Calculated properties

[optB88-vdW//rev-vdW-DF2] CHNH* dissociation into HCN* and H* on the Si-terminated C49-TiSi₂(021) surface (a < c < b) (remark: not checked against measurements): surface reaction energy ΔE, each adsorbate in its own cell = -0.18 eV